First-principles data

formula	case	theory	remark	transition-state level on the energy profile, with the gas-phase reactant as zero [eV]
elementary step H₂O₂* → OOH* + H* on PF₃-covered Mo(110) with 3.6 preadsorbed PF₃ per nm²	1.12 nm² surface supercell	optB88-vdW//rev-vdW-DF2	the same calculation in rev-vdW-DF2 missed its lab check on clean surfaces' barriers; only an estimate, as no saddle converged; a reactant or product has no intact minimum	-0.99
the reaction Ru(CO)4* → Ru(CO)3* + CO* on Ru(0001) precovered with 7.9 NH per nm²	1.02 nm² cell	optB88-vdW//rev-vdW-DF2	the same calculation in rev-vdW-DF2 missed its lab check on clean surfaces' barriers; the layer rearranges into a higher form than its reference, and a lower one may exist; the top lies below the separated reactants or products	-3.25
reaction Ir(cod)(Cp)* → Ir(Cp)* + cod* on Ir(211) precovered with 7.7 NH per nm²	1.82 nm² cell, cod: 1,5-cyclooctadiene	RPBE//rev-vdW-DF2	DFT didn't follow the whole path	2.69
reaction Rh(C2H4)2(Cp)* → Rh(C2H4)2* + (Cp)* on Rh(211) precovered with 7.9 O per nm²	1.78 nm² surface supercell	optB88-vdW//rev-vdW-DF2	the same calculation in rev-vdW-DF2 missed its lab check on clean surfaces' barriers; the layer rearranges into a higher form than its reference, and a lower one may exist; only an estimate, as no saddle converged	-1.01